Computed values

Q: What does r2SCAN-D4//ωB97X-D3(BJ) give for the gas-phase addition W((CH3)3CN)2(N(CH3)2)2 + H2 → WH((CH3)3CNH)((CH3)3CN)(N(CH3)2)2 (remark: not checked against measurements)?
A: The reaction enthalpy at 298 K is 23.9 kJ/mol.

Q: What does CCSD(T)//ωB97X-D3(BJ) give for the vapor-phase conversion of AlH₂(CH₃) and BH₃ into AlH₃ and BH₂CH₃ by exchange of ligands (remark: not checked against measurements)?
A: The reaction enthalpy at 298 K is -9.1 kJ/mol.